Calculated properties

crystal, functional, remark, E_bind for neutral pair from neutral constituents (positive means attraction) [eV]
O on S's site beside O on S's site in the same plane in free-standing monolayer 2H-MoS2, HSE06, not checked against measurements, -0.03